DFT results

1. amorphous InGaZnO4 generated with a cooling rate of 3 K/ps, O atom (neighbours Ga at 1.85 Å (which has 4 O), Zn at 2.03 Å (4 O), Zn at 2.07 Å (4 O), Zn at 2.09 Å (4 O)), defect-free, quenched sample 4, 1 eV broadening, energy scale calibrated to ZnO's measured peak: LAK with a full core hole on r2SCAN geometries (remark: not checked against measurements; a learned potential made the glass) peak photoabsorption cross section in the single-peaked O K-edge spectrum 1.24 Mb